Simulation summary

SiO₂(0001) (α-quartz) with a surface hydroxyl density of 9.7 nm⁻² in the form of geminal silanols, etch step (*O)2Si(OH)2 + FNO(g) → (*O)2SiF(OH) + OH(NO)(g) (FNO replacing OH), A = 1.44 nm² per surface cell; r²SCAN+rVV10; length of the new Si-F bond in the product 1.58 Å
monoclinic HfO₂, Sr_Hf defect, overall spin moment 2 μB when the defect charge is +2, 1 μB when it is +1, metastable arrangement when it is +1; DD-r²SCAN (remark: such values missed their lab check); vertical emission energy if radiative (electron capture at charge +2) 4.17 eV
Zn_2 on clean AlN(101̄0), most favorable adsorption geometry found, cluster unreacted with the surface; GGA-PBEsol (remark: the same calculation in r2SCAN+rVV10 missed its lab check); binding energy per atom against isolated adatoms (positive if bound) 0.00 eV; energy to detach one atom as an isolated adatom 0.01 eV; energy per atom relative to the bulk metal 0.61 eV; binding energy per atom against free atoms (positive if bound) 0.97 eV
V_O defect in the interface region of a-SiO₂ on a-InGaZnO₄, interface model 2, 5.2 Å deep in the a-InGaZnO₄ layer measured from interface 1, bonded to 1 Ga, 1 In and 2 Zn; TASK (remark: one site in one model; a metastable level in HSE06; the glass itself may hold the carrier; a nearby site is lower; a lower state of another sort isn't counted; not converged with the cell's size; a lower structure may be missing; the same calculation in HSE06 missed its lab check); transition level above valence band of amorphous InGaZnO4 (+2/+1) 2.25 eV
ZrCp(NMe2)3 adsorbed on chlorinated rutile TiO2(110), with 2.6 terminal Cl and 2.6 bridging Cl per nm², non-dissociative adsorption, θ = 0.87 nm⁻²; RPBE-D3//r²SCAN+rVV10 (remark: not checked against measurements; the gap nearly closes, so it's sensitive to the cell and method; depends on the slab's thickness); adsorption energy (negative if bound) -1.30 eV
amorphous InGaZnO4 of low density (5.24 g/cm³), In atom (neighbours O at 2.12, 2.12, 2.15, 2.16 and 2.23 Å; nearest metal Zn at 3.19 Å; 3.91 Å from the defect) at an O vacancy holding one H (charge 0; as H on metal; the missing O was bonded to 1 In and 2 Zn; nearest metals Zn at 1.8 Å, In at 1.9 Å, Zn at 2.1 Å, Zn at 2.5 Å and Zn at 3.2 Å); r²SCAN (remark: not checked against measurements; a learned potential made the glass; this method's Ga and In couplings were 30 to 70% too small in two measured radicals; the isotropic part lacks core polarization; this form is never the stable one in HSE06); isotropic ¹¹⁵In hyperfine coupling 74.3 MHz; principal ¹¹⁵In hyperfine value (smallest in size) 72.3 MHz; principal ¹¹⁵In hyperfine value (middle in size) 72.5 MHz; principal ¹¹⁵In hyperfine value (largest in size) 77.9 MHz
decomposition of surface-bound Ti(CH₂)Cl₃ to surface-bound TiCl₃ and CH₂ on aluminum-terminated Al₃Ti(110); harmonic transition-state theory on r²SCAN+rVV10//rev-vdW-DF2 (remark: the same calculation in rev-vdW-DF2 missed its lab check on barriers); log10 of the forward rate constant in s⁻¹ (200 °C) 5.5; log10 of the forward rate constant in s⁻¹ (300 °C) 6.9; log10 of the forward rate constant in s⁻¹ (400 °C) 7.9
Si(001) with an overlayer of SiO₂ (model 3), O atom (bonded to 2 Si at 1.63 to 1.64 Å with an angle of 131°; 3.5 Å from the defect's centre; 1.7 Å into the Si from the interface) at a Si dangling bond (backed by three Si, a model of the Pb1 centre) (charge -1; 0.7 Å into the Si from the interface) in a stack; HSE06 ΔSCF (remark: atoms' shifts narrowly missed their lab check; one small model of the interface); core-level O 1s binding-energy shift (relative to the same atom without the defect) -0.71 eV
the Σ65 (810)[001] symmetric tilt grain boundary in diamond-cubic Si; r²SCAN; shortest Si-Si distance 2.28 Å
zinc-blende SiGe in No. 216, Cr_Si defect, ordered alloy, lowest-energy configuration for each charge state; DD-r²SCAN (remark: not checked against measurements); relaxation volume (charge -1, Fermi level at the valence band top) 5.1 Å³; relaxation volume (charge -1, Fermi level at the conduction band bottom) 7.8 Å³; slope of the formation energy with tensile biaxial strain in the (001) plane (charge -1, Fermi level at the valence band top, minimum over orientations) -78 meV/%; slope of the formation energy with tensile biaxial strain in the (001) plane (charge -1, Fermi level at the valence band top, maximum over orientations) -15 meV/%; slope of the formation energy with tensile strain under uniaxial stress along [110] (charge -1, Fermi level at the valence band top, minimum over orientations) -84 meV/%; slope of the formation energy with tensile strain under uniaxial stress along [110] (charge -1, Fermi level at the valence band top, maximum over orientations) 9 meV/%
reaction [Sn(OH)₄(H₂O)₂] + NO₃⁻ + H⁺ ⇌ [Sn(NO₃)(OH)₃(H₂O)₂] + H₂O in aqueous solution, ligand, in any protonation state: nitrate; PBE0-D3(BJ)/SMD//B3LYP-D4 with no outer waters and a literature proton hydration energy (remark: not checked against measurements, and ωB97M-V/SMD's mean absolute error on binding constants is 8.1 log units); log10 of the equilibrium constant at 25 °C 1.9
one P atom replacing one Si atom 4.4 Å under the Si-terminated (112) face of MoSi₂ in its tetragonal form; r²SCAN+rVV10 on rescaled rev-vdW-DF2 geometries (remark: the same calculation in rev-vdW-DF2 missed its lab check on pure metals); substitution energy (P taken from gaseous PH3 minus 3/2 H2, Si returned to solid Si) -0.06 eV